Computed values

At the r²SCAN level, TiPdAuIn (F-43m, cubic) shows an E$_f$ of -0.49 eV atom⁻¹.

According to HSE12s, Fr$_3$YF$_6$ (I4/m, tetragonal) has a calculated direct band gap of 7.988 eV.

According to r²SCAN, In$_7$As$_2$Sb$_5$ (R3m, rhombohedral) (+1.5% strain along the [11-20] axis, no transverse cell relaxation) has a frequency of the lowest Γ-point optical mode (negative values denote imaginary frequencies) of 21.43 cm⁻¹.

According to DD-r2SCANH, SrMg3O4 (Cmmm) has a calculated band gap E$_g$ of 6.29 eV.